Simulation summary

## L12 Ni3Fe (Pm-3m, no. 221), +1.5% biaxial strain in the (111) plane
DFT-r2SCAN results
density of states N(E) averaged over approximately E_F ± 0.2 eV: 0.586 states/eV per atom
average v_F: 3.806 10⁵ m/s
spin polarization near the Fermi level: -57.00 %
maximum local spin moment: 3.209 Bohr magnetons
total energy per atom referenced to zero strain: 6.628 meV atom⁻¹
average in-plane stress (tensile positive): 6.367 GPa
observed: unstrained Fe0.25Ni0.75 (Pm-3m): ordered moment 3.1 μB (single crystal, for Fe, 300 K, atomically ordered, neutron scattering)

## HfPo (P63/mmc)
LDA (VWN)+SOC results
density of states N(E) averaged over approximately E_F ± 0.2 eV: 0.611 states/eV per atom
average v_F: 2.273 10⁵ m/s

## Mn2Fe5Co (Imm2)
DFT-PBEsol results
density of states N(E) averaged over approximately E_F ± 0.2 eV: 1.274 states/eV per atom

## VAl2Mo2C5 (R3m, no. 160)
LAK results
density of states N(E) averaged over approximately E_F ± 0.2 eV: 0.393 states/eV per atom

## Sc2TiAs3 (I4/mmm, no. 139)
SCAN+rVV10 results
density of states N(E) averaged over approximately E_F ± 0.2 eV: 0.398 states/eV per atom

## Sc5Pt4Sn (P4/mmm, no. 123), +2.4% uniaxial strain along [100]
vdW-DF-cx results
density of states N(E) averaged over approximately E_F ± 0.2 eV: 0.662 states/eV per atom

## In2B2NAs3 (Amm2)
rVV10 results
density of states N(E) averaged over approximately E_F ± 0.2 eV: 0.433 states/eV per atom

## Sc4STe5 (C2/m, no. 12)
HISS results
density of states N(E) averaged over approximately E_F ± 0.2 eV: 0.098 states/eV per atom

## Sc2SiSe (R-3m, no. 166), +3% uniaxial strain along [11-20], other dimensions held
DFT-HSE06 results
density of states N(E) averaged over approximately E_F ± 0.2 eV: 0.122 states/eV per atom

## CaZn (Pm-3m)
TM results
density of states N(E) averaged over approximately E_F ± 0.2 eV: 0.664 states/eV per atom
average v_F: 6.416 10⁵ m/s

## ScPtAuCu (Pmmm, no. 47)
DFT (LDA) results
density of states N(E) averaged over approximately E_F ± 0.2 eV: 0.727 states/eV per atom
average v_F: 3.599 10⁵ m/s

## Cu2Si2PBi3 (C2, no. 5)
SOGGA results
density of states N(E) averaged over approximately E_F ± 0.2 eV: 0.209 states/eV per atom

## V3PbC (Cmcm, no. 63), at 16 GPa
DFT (LDA) results
density of states N(E) averaged over approximately E_F ± 0.2 eV: 0.686 states/eV per atom

## LuNi3Si2 (P6/mmm, no. 191), +1.5% biaxial strain in the (0001) plane
MGGAC results
density of states N(E) averaged over approximately E_F ± 0.2 eV: 0.587 states/eV per atom

## Ga4N2PAs (Cm, no. 8)
DFT (LDA) results
density of states N(E) averaged over approximately E_F ± 0.2 eV: 0.105 states/eV per atom

## Sc4RuAu2Ga (R-3m, no. 166)
AM05 results
density of states N(E) averaged over approximately E_F ± 0.2 eV: 0.646 states/eV per atom

## InBPAs (R3m), on the lattice of GaBPAs
BEEF-vdW results
density of states N(E) averaged over approximately E_F ± 0.2 eV: 0.216 states/eV per atom
average v_F: 3.837 10⁵ m/s

## VCrP (P-62m)
DFT (LDA) results
density of states N(E) averaged over approximately E_F ± 0.2 eV: 0.969 states/eV per atom

## Cd5S2SeTe2 (I4mm, no. 107)
WC results
density of states N(E) averaged over approximately E_F ± 0.2 eV: 0.169 states/eV per atom

## Cr3Pt7 (C2/m, no. 12)
DFT-PBEsol results
density of states N(E) averaged over approximately E_F ± 0.2 eV: 1.128 states/eV per atom
spin polarization near the Fermi level: 60.78 %
maximum local spin moment: 2.692 Bohr magnetons
observed: Cr0.3Pt0.7 (alloy, Cu3Au type, Pm-3m): ordered moment 2.56 μB (for Cr, 298 K, Cr moment assumed equal on Cr and Pt sites, neutron diffraction and magnetization)

## tetragonal perovskite monostrontium ruthenate (I4/mcm, no. 140)
DFT (LDA) results
density of states N(E) averaged over approximately E_F ± 0.2 eV: 0.725 states/eV per atom
spin polarization near the Fermi level: -10.86 %
maximum local spin moment: 0.876 Bohr magnetons
observed: SrRuO3 (perovskite, Pnma): ordered moment 1.4 μB (for Ru, neutron diffraction)

## Al3Mo2Cu (P4/mmm), +2% biaxial strain in the (001) plane
DFT-r2SCAN results
density of states N(E) averaged over approximately E_F ± 0.2 eV: 0.526 states/eV per atom
total energy per atom referenced to zero strain: 9.524 meV atom⁻¹
average in-plane stress (tensile positive): 4.951 GPa

## LuV2 (P6/mmm, no. 191)
HSE12s results
density of states N(E) averaged over approximately E_F ± 0.2 eV: 0.564 states/eV per atom
average v_F: 4.289 10⁵ m/s

## CoNiW2P4 (P-3m1), at 4.5 GPa
DFT-PBEsol results
density of states N(E) averaged over approximately E_F ± 0.2 eV: 0.310 states/eV per atom